Compound & Symmetry & System & Method & Average DOS within approximately ±0.2 eV of the Fermi level [states/eV per atom] & E(ε) − E(0) [meV per atom] & Stress along the uniaxial loading direction (positive for tension) [GPa] \\
\hline
Pd5Ag3 & Cmmm & +1.6% uniaxial strain along [010], other dimensions held & DFT-PBEsol & 0.836 & 2.417 & 3.174 \\